Calculated properties

* tetragonal terbium oxide telluride (Tb2O2Te) (I4/mmm): DFT (r2SCAN) electron occupation of the 5d subshell per terbium atom 1.4, mean energy of the filled terbium 5d states measured from the valence band edge -4.08 eV, electron occupation of the 2p subshell per oxygen atom 4.9, mean energy of the filled oxygen 2p states measured from the valence band edge -4.05 eV, electron occupation of the 5s subshell per tellurium atom 1.7, mean energy of the filled tellurium 5s states measured from the valence band edge -10.53 eV
* monoclinic RuInCa2O6 (C2/m), 99Ru Mössbauer spectrum: DFT (r2SCAN) ruthenium isomer shift referenced to metallic ruthenium 0.06 mm/s, Ru quadrupole coupling constant -0.05 mm/s, EFG Vzz (Ru) -0.64 ×10²¹ V/m², asymmetry parameter η of the Ru EFG tensor 0.03
* tetragonal PtFe2Mn (I4/mmm): DFT (r2SCAN) rigidity modulus 83.3 GPa, tensile modulus 213 GPa, Poisson coefficient 0.28, ρ_calc 11.3 g/cm3, bulk modulus −V(∂P/∂V) 160 GPa, universal anisotropy 1.2
* hexagonal Sn3InLa5 (P63/mcm): DFT (r2SCAN) DOS at EF 0.79 per eV per atom
* orthorhombic AgIr2La2 (Immm): DFT (r2SCAN) abs. cross section per particle volume (small sphere in water, 400–700 nm) 13 μm²/μm³, abs. cross section per particle volume (small sphere in water, 700–1350 nm) 5.3 μm²/μm³
* tetragonal ZnFeY2C (P4/mmm): DFT (r2SCAN) enthalpy of formation -0.35 eV/atom
* defect-spinel dialuminum trisulfide: DFT (r2SCAN) energy separation ΔE to the next valence band 0.00 eV
* orthorhombic Pd2CoTe2 (Ibam): hybrid DFT (HSE06) size of the largest magnetic moment inside any cobalt atomic sphere 1.70 Bohr magnetons
* AgS2O6F2 (P21/c): DFT (r2SCAN) avg. Bader vol. (Ag) 15.9 Å^3, avg. Bader vol. (S) 3.7 Å^3, avg. Bader vol. (O) 16.8 Å^3, avg. Bader vol. (F) 16.0 Å^3
* monoclinic VP4O12 (P21): r2SCAN+U mean atomic spin moment of vanadium including its induced spin density 1 Bohr magnetons
* BaIn6Ga2 (P4/mmm): DFT (r2SCAN) Ba 5d projected DOS at the Fermi level (states/eV per Ba atom) 0.62, In 5s projected DOS at the Fermi level (states/eV per In atom) 0.16, In 5p projected DOS at the Fermi level (states/eV per In atom) 0.30, Ga 4s projected DOS at the Fermi level (states/eV per Ga atom) 0.043, Ga 4p projected DOS at the Fermi level (states/eV per Ga atom) 0.39
* hexagonal ZnCuMn4C2 (P-6m2): DFT (r2SCAN) distance between the nearest manganese and carbon atoms 1.96 angstrom, distance between the nearest manganese and copper atoms 2.62 angstrom, distance between the nearest manganese and zinc atoms 2.68 angstrom